Simulation summary

Formula	Space group	System	Method	Cell volume per atom [Å3/atom]
CsCaClI₂	No. 123	-	DFT (PBE)	42.9
ordered In₀.₅Ga₀.₅As₀.₅Sb₀.₅	No. 25	-	r2SCAN+rVV10	28.4
Y₃Sc₂AlN₆	No. 8	-	MACE-MPA-0 (machine-learned potential)	12.8
Cd3Zn3S5Se	P3m1	+1% uniaxial strain along [11-20]	DFT-LDA	22.0